Ce2Rh3Bi5 (space group Cmc2_1, No. 36) was studied in r2SCAN, where its heat of formation equals -0.55 eV/atom. K4Ce3ZrS8 (space group R-3m, No. 166) was studied in r2SCAN+rVV10, where its heat of formation equals -2.02 eV/atom. Within r2SCAN+rVV10, C24H20O4PRe (space group I-4, No. 82) is found to have an electron effective mass m* of 7.40 m₀. Within r2SCAN+rVV10, NaTlMgI4 (space group P2_1/m, No. 11) is found to have a thallium 6s occupation number per atom of 2.0, a mean energy of the filled thallium 6s states measured from the valence band edge of -3.91 eV, a thallium 6p occupation number per atom of 0.9, an iodine 5p occupation number per atom of 5.6 and a mean energy of the filled iodine 5p states measured from the valence band edge of -1.28 eV.